Task: estimate the r2SCAN on HSE06 geometries result for Ti_La in A-type La2O3 (charge 0, spin 1/2, about Cs symmetry, nucleus: La with 7 O at 2.37 to 2.79 Å, 3.95 Å from the atom with the most spin, mean of 2 alike) (remark: hardly checked against measurements for such a metal; the isotropic part lacks core polarization).
Answer: isotropic ¹³⁹La hyperfine coupling a -3.25 MHz and axial ¹³⁹La hyperfine coupling b (A∥ = a + 2b) 0.30 MHz